Compound  Space group  Case  Theory  Remark  Result  experimental value
sinoite (Si2N2O)  -  biaxial ε∥ = -4.5%, (001) plane  PBEsol  without LO-TO splitting  top zone-centre optical mode 1073 cm⁻¹  -
CsTlBrF2  Imm2  -  AM05  -  calculated energy band gap 2.31 eV  -
CrMnO4  Cmmm  at 10 GPa  PBEsol  -  distance from oxygen to the furthest atom in its first coordination sphere 1.859 Å; relative change in volume ΔV/V0 -3.610 %  -
ZrSnS4  P2/m  -  HSE06  -  calculated energy band gap 0.47 eV  -
GeBiInTe4  -  two-dimensional structure  PW91  doubtful  ionization potential (IP) 4.99 eV  -
ordered Ca0.5Sr0.5O2  I422  -  MACE-MPA-0 (machine-learned potential)  -  lowest zone-center optical phonon frequency (negative if imaginary) 155.6 cm⁻¹  -
Zr2Fe3Ge  P63/mmc  +3% uniaxial strain parallel to [0001]  PBE  -  unit-cell edge length a 4.984 Å; lattice constant c 8.437 Å; density ρ 7.733 g/cc; mean nearest-neighbor separation 2.613 Å; shortest Fe–X distance (X in the first shell) 2.413 Å; distance from iron to the furthest atom in its first coordination sphere 3.019 Å  unstrained Zr2Fe3Ge (MgZn2 type, P63/mmc): a = 5.02, c = 8.169 Å
TaNb2N3  C2/m  -  r2SCAN  -  average volume per atom 10.8 Å³/atom  -